DFT results

When tetragonal Ag₄Sc in I4/m, tetragonal is calculated with r²SCAN, the theoretical density is 8.922 g/cc, the average nearest-neighbor distance is 2.914 Å, the lattice constant a is 6.593 Å, the lattice constant c is 4.079 Å and the ⟨d⟩ from the Ag site to its 12 NNs is 2.927 Å. Measurements on it find a = 6.574, c = 4.069 Å (MoNi4 type (D1a), powder).